DFT results

A (100) film of Ti2Nb3Ru5 (about 13 Å thick ({211} on the underlying cubic axes)) was studied in HISS, where its DOS near E_F (about ±0.2 eV) equals 0.508 states/eV per atom.
Within PBEsol, the (010) face of niobium titanium carbide (Nb5TiC6) (space group No. 12) (slab thickness = 14.1 Å) is found to have a DOS near E_F (about ±0.2 eV) of 0.361 states/eV per atom.
The (010) face of intermetallic SrCaPdGa (space group No. 38) (slab thickness = 10.9 Å) was studied in r²SCAN+SOC, where its DOS near E_F (about ±0.2 eV) equals 0.626 states/eV per atom.
The (001) face of intermetallic Au3In2Bi2 (space group No. 12) (slab thickness = 11.5 Å) was studied in SG4, where its DOS near E_F (about ±0.2 eV) equals 0.359 states/eV per atom.
Within HSE06, the (10-10) face of intermetallic BaCu2Al (space group No. 166) (slab thickness = 3.7 Å) is found to have a DOS near E_F (about ±0.2 eV) of 0.519 states/eV per atom.
The (11-20) surface of Y3C2 (space group P-3m1) (5.4 Å film) was studied in HSE06, where its DOS near E_F (about ±0.2 eV) equals 0.590 states/eV per atom.
A two-dimensional crystal of manganese gallium sulfide (MnGa2S4) (space group No. 160) (layer count 2) was studied in LDA, where its DOS near E_F (about ±0.2 eV) equals 0.339 states/eV per atom, its spin polarization around the Fermi energy equals -1.18 % and its largest local magnetic moment (spin contribution) equals 3.959 μB.
Within PBEsol, the (111) surface of Ca2Rh (space group Fm-3m) (15.7 Å film) is found to have a DOS near E_F (about ±0.2 eV) of 0.820 states/eV per atom.
Within HSE06, the (101) face of titanium antimonide (Ti3Sb) (space group No. 140) (slab thickness = 7.0 Å) is found to have a DOS near E_F (about ±0.2 eV) of 0.651 states/eV per atom.
Within r²SCAN+D3(BJ)-ATM, the (110) surface of CaCuO2 (space group Cmmm) (13.5 Å film) is found to have a DOS near E_F (about ±0.2 eV) of 0.552 states/eV per atom.
The (100) face of intermetallic Hf4Fe (space group No. 87) (slab thickness = 11.5 Å) was studied in LDA, where its DOS near E_F (about ±0.2 eV) equals 1.181 states/eV per atom and its largest local magnetic moment (spin contribution) equals 0.001 μB.
The (10-10) face of intermetallic Mg5Zn (space group No. 155) (slab thickness = 9.2 Å) was studied in MS1, where its DOS near E_F (about ±0.2 eV) equals 0.422 states/eV per atom.
Within optB88-vdW, the (10-10) surface of CoAl5 (space group P-3m1) (12.1 Å film) is found to have a DOS near E_F (about ±0.2 eV) of 0.584 states/eV per atom, a spin polarization around the Fermi energy of -6.36 % and a largest local magnetic moment (spin contribution) of 0.609 μB.
The (001) face of intermetallic Zr2NiCu (space group No. 11) (slab thickness = 17.8 Å) was studied in LDA, where its DOS near E_F (about ±0.2 eV) equals 0.977 states/eV per atom.
intermetallic Rh2CuAl (space group No. 225) was studied in r²SCAN+D3(BJ), where its DOS near E_F (about ±0.2 eV) equals 0.889 states/eV per atom and its average Fermi velocity equals 3.867 10⁵ m/s.
Within PBEsol, YPd3Au4 (space group Immm) is found to have a DOS near E_F (about ±0.2 eV) of 0.411 states/eV per atom, an arithmetic mean of the Voigt and Reuss shear moduli of 41.80 GPa, an aggregate Young's modulus Y (VRH) of 115.3 GPa, a Poisson's ratio from the Hill-averaged bulk and shear moduli of 0.380, a longitudinal wave speed c_L in a polycrystal of 3.826 km/s and a transverse acoustic velocity v_T in polycrystalline form of 1.686 km/s.
Within HISS, the (11-20) face of Hf4AlC2Se (space group No. 187) (slab thickness = 8.3 Å) is found to have a DOS near E_F (about ±0.2 eV) of 0.373 states/eV per atom.
francium bismuth fluoride (Fr2BiF6) (space group No. 164) was studied in PBEsol (remark: doubtful: the average over energy may be far from the value at the Fermi level itself, and can even change the other way), where its DOS near E_F (about ±0.2 eV) equals 0.578 states/eV per atom.
The (10-10) face of intermetallic Ca2RhZn3 (space group No. 194) (slab thickness = 13.8 Å) was studied in HSE06, where its DOS near E_F (about ±0.2 eV) equals 0.444 states/eV per atom.
Within HSE06, intermetallic PtAuAgZn (space group No. 99) is found to have a DOS near E_F (about ±0.2 eV) of 0.226 states/eV per atom and an average Fermi velocity of 11.31 10⁵ m/s.
Within HSE06, a (100)-oriented slab of intermetallic MnCo4Ni4 (roughly 11 angstroms thick, using the ordered phase's crystallographic axes, outermost nickel atoms replaced by palladium) is found to have a DOS near E_F (about ±0.2 eV) of 0.207 states/eV per atom, a spin polarization around the Fermi energy of 1.65 % and a largest local magnetic moment (spin contribution) of 4.042 μB.
Within r2SCAN, the (100) face of intermetallic PtNi2Ga (space group No. 119) (slab thickness = 5.6 Å) is found to have a DOS near E_F (about ±0.2 eV) of 1.192 states/eV per atom.
Within HSE06, BaAu4As2 (space group C2/m) is found to have a DOS near E_F (about ±0.2 eV) of 0.198 states/eV per atom.
The (100) face of intermetallic RhCu2In (space group No. 119) (slab thickness = 7.8 Å) was studied in HSE06 (remark: doubtful), where its DOS near E_F (about ±0.2 eV) equals 0.394 states/eV per atom.
Within PBEsol, a (001)-oriented slab of terbium scandium germanide (TbScGe) (around 8 angstroms thick, outermost terbium swapped out for yttrium) (remark: doubtful) is found to have a DOS near E_F (about ±0.2 eV) of 1.546 states/eV per atom.
Within SOGGA, a (100)-oriented slab of ytterbium copper silicide (YbCu2Si2) (thickness: approx. 8 Å) is found to have a DOS near E_F (about ±0.2 eV) of 0.360 states/eV per atom.
The (110) face of intermetallic LaPtAuGa2 (space group No. 129) (slab thickness = 6.6 Å) was studied in OFR2, where its DOS near E_F (about ±0.2 eV) equals 0.711 states/eV per atom.
VPt8 (space group I4/mmm) was studied in PBEsol, where its DOS near E_F (about ±0.2 eV) equals 1.006 states/eV per atom, its arithmetic mean of the Voigt and Reuss shear moduli equals 100.3 GPa, its aggregate Young's modulus Y (VRH) equals 269.6 GPa, its elastic constant C11 equals 416.6 GPa, its elastic constant C12 equals 199.0 GPa and its elastic constant C13 equals 241.0 GPa.
Within r²SCAN+SOC, the (100) face of intermetallic NbPd7 (space group No. 139) (slab thickness = 5.9 Å) is found to have a DOS near E_F (about ±0.2 eV) of 0.834 states/eV per atom.
A (11-20)-oriented slab of calcium lanthanum silver germanide (Ca2LaAg2Ge2) (roughly 11 angstroms thick, using the ordered phase's crystallographic axes, outermost silver atoms replaced by gold) was studied in mBEEF, where its DOS near E_F (about ±0.2 eV) equals 0.456 states/eV per atom.
Within r²SCAN+SOC, LaPdGeP (space group No. 129) is found to have a DOS near E_F (about ±0.2 eV) of 0.453 states/eV per atom.
Within LDA, V4ZnGeC2 (space group No. 187) is found to have a DOS near E_F (about ±0.2 eV) of 0.573 states/eV per atom.